Computed values

Formula	System	Theory	Remark	Result
a-SiO2 (4.1 OH/nm²)	isopropoxodimethylaluminium adsorbed on a full inhibitor layer of acetic acid (bound by AcOH + OH* → C2H3O2* + H2O; 3.4 per nm²), A = 1.45 nm², P = 10 Pa	transition-state theory on rev-vdW-DF2//r2SCAN+rVV10	not checked against measurements; one patch of a glass that a learned potential made; the slab has a lower form; with estimated vibrations	base-10 logarithm of the equilibrium fractional coverage of the intact adsorbate at 250 °C, without reactions -4.9
bare TiN(100)	MoO2Cl2 adsorbed on a full inhibitor layer of benzenethiol (bound by PhSH → C6H5S* + ½ H2; 2.8 per nm²), less one molecule per cell,, 1.78 nm² cell, gas at 10 Pa	transition-state theory on optB88-vdW//r2SCAN+rVV10	not checked against measurements; its electronic state is in doubt; with estimated vibrations	base-10 logarithm of the equilibrium fractional coverage of the intact adsorbate at 400 °C, without reactions 0.0
amorphous Al2O3 with 7.2 OH per nm², carrying the product of MoF6 → MoF5* + F* (with one of the surface's O pulled off it and onto the Mo in the product's settled form, so that the unit has no bond to the surface)	H2 adsorbed, A = 1.11 nm², P = 10 Pa	transition-state theory on ωB97M-V//r2SCAN+rVV10	not checked against measurements; one patch of a glass that a learned potential made; the precursor's own reaction is doubtful; the slab has a lower form	base-10 logarithm of the equilibrium fractional coverage of the intact adsorbate at 250 °C, without reactions -8.1
amorphous Si3N4 with 4.3 NH2 and 4.3 NH per nm²	MoCl5 adsorbed on a full inhibitor layer of benzenethiol (bound by PhSH + NH2* → C6H5S* + NH3; 3.4 per nm²), less one molecule per cell,, 1.16 nm² cell, gas at 10 Pa	transition-state theory on r2SCAN+rVV10	not checked against measurements; one patch of a glass that a learned potential made; the slab has a lower form; with estimated vibrations	base-10 logarithm of the equilibrium fractional coverage of the intact adsorbate at 400 °C, without reactions -5.8
clean Ru(0001)	MoO2Cl2 adsorbed on a full inhibitor layer of ethanol (bound by EtOH → C2H5O* + ½ H2; 5.7 per nm²), A = 1.57 nm², P = 10 Pa	transition-state theory on rev-vdW-DF2//r2SCAN+rVV10	not checked against measurements; the adsorbed precursor is ionized, so this holds only at about one per cell; with estimated vibrations	base-10 logarithm of the equilibrium fractional coverage of the intact adsorbate at 400 °C, without reactions -8.5
clean W(110)	Mo(CO)6 adsorbed on a full inhibitor layer of thiophene (bound by thiophene → C4H4S*; 2.7 per nm²), A = 1.48 nm², P = 10 Pa	transition-state theory on optB88-vdW//r2SCAN+rVV10	not checked against measurements; with estimated vibrations	base-10 logarithm of the equilibrium fractional coverage of the intact adsorbate at 250 °C, without reactions -6.6
bare Cu(111)	trimethoxy(propyl)silane adsorbed, 1.48 nm² cell, gas at 10 Pa	transition-state theory on optB88-vdW//r2SCAN+rVV10	not checked against measurements	base-10 logarithm of the equilibrium fractional coverage of the intact adsorbate at 250 °C, without reactions -4.7
clean Mo(110)	MoCl5 adsorbed on a full inhibitor layer of pinacolborane (bound by HBpin → BC6H12O2* + ½ H2; 2.6 per nm²), A = 1.54 nm², P = 10 Pa	transition-state theory on rev-vdW-DF2//r2SCAN+rVV10	not checked against measurements; each molecule is taken to wait as the bound ion; the adsorbed precursor is ionized, so this holds only at about one per cell; with estimated vibrations	base-10 logarithm of the equilibrium fractional coverage of the intact adsorbate at 400 °C, without reactions -0.5
hydroxylated monoclinic ZrO2(-111), with 4.5 bridging OH per nm², carrying the product of O-H* + MoO2Cl2 → O-MoO2Cl* + HCl	H2 adsorbed, A = 1.33 nm², P = 10 Pa	transition-state theory on rev-vdW-DF2//r2SCAN+rVV10	not checked against measurements; the precursor's own reaction is doubtful	base-10 logarithm of the equilibrium fractional coverage of the intact adsorbate at 250 °C, without reactions -8.3